Simulation summary

an optimally tuned hybrid (PBE-based) run on Ca3Al2Si3O12 (Ia-3d) finished: calculated excess of the least direct gap over the band gap, by the optimally tuned hybrid = 0.00 eV, tuned share of exact exchange at short range = 34.6 %, spread of the Wannier function that it's tuned on = 0.91 Å²